First-principles data

compound & method & result \\
\hline
Zn in Al10Ga26N36 & VASP (PBE) & defect level position above E$_{v}$ 0.3767 eV; hole capture barrier ΔE$_{b}$ 0.202 eV; log10(h⁺ capture coeff.) -6.60 cm³/s; DLTS peak temperature T$_{m}$ 185 K \\
250 nm Ga$_{17}$In$_{19}$N$_{36}$ layer (doping level 1E17/cm³) containing Ca impurities & VASP (HSE06 on PBE+U geometries) & defect level position above E$_{v}$ 0.5157 eV; log₁₀ of the Shockley-Read-Hall (SRH) carrier lifetime -8.41 s; open-circuit voltage (V$_{OC}$) 1.09 V \\